First-principles data

At the SCAN level, RuIr (#164) shows a N(E) within ~0.2 eV of EF of 0.785 states/eV per atom and a mean magnitude of the group velocity on the Fermi surface of 5.674 10⁵ m/s.
According to HSE06@PBE, a sheet of GeAsSe (+2% uniaxial strain in its plane, at right angles to a shortest lattice vector) has an electron affinity χ of 3.67 eV.
According to rSCAN, SiGe₁₅ (#156) (remark: doubtful: it includes the strain energy of another functional's geometry) has a formation enthalpy of 0.02 eV per atom.
At the DFT-PBEsol level, ScAl₃O₆ (#155) (R32 chemical order, 50% hetero-pairs) shows a harmonic average of the effective mass of holes over crystal directions of 1.166 mₑ and an energy relative to the R3 ordering of 33.33 meV atom⁻¹.
At the DFT-r2SCAN level, BaPbHf2O6 (Pmm2) (remark: doubtful) shows a harmonic average of the effective mass of holes over crystal directions of 1.608 mₑ.
According to DFT-PBEsol, WMo2N3 (P-3m1) (+1.6% biaxial strain in the (0001) plane, other dimensions held) has a N(E) within ~0.4 eV of EF of 0.476 states/eV per atom, an E(ε) − E(0) of 12.65 meV atom⁻¹ and a mean in-plane normal stress in the tension-positive convention of 12.88 GPa.
According to DFT-PBEsol, Mn₂SeTe (#160) (FM spin arrangement) has an atomic volume of 27.0 Å^3/atom.
According to revPBE+D3(BJ), a sheet of Bi5SbSeTe8 (+2% biaxial strain in its plane) has a harmonic average of the effective mass of holes over crystal directions of 0.725 mₑ.
According to DFT-PBEsol, Hf₂GeSiO₈ (#6) has a calculated band gap of 2.56 eV.
At the DFT-PBE level, Hf₄ZrC₂N₃ (#44) (-1% equibiaxial strain in (001)) shows a largest Zr–ligand distance in the first coordination shell of 2.368 Å and a lattice strain perpendicular to the (001) planes of 0.576 %.
According to DFT-PBEsol, SnTeSe (#8) has a volumetric mass density of 6.237 g/cm³, a ⟨dNN⟩ of 2.801 Å, an a of 13.25 Å, a b-axis length of 7.881 Å, a lattice parameter c of 7.901 Å and a conventional unit-cell parameter β of 122.9 deg.
At the vdW-DF2 level, LaAu (Cmcm) (remark: doubtful: the pseudopotential, basis or grid may have caused an error; without LO-TO splitting) shows a highest Γ-point phonon frequency of 112 cm-1.